{"formula": "Ni2Pd2ScY11", "sg": "P1", "case": "middle pair", "xc": "r2SCAN", "shortest distance between the two Sc atoms [Å]": 4.154}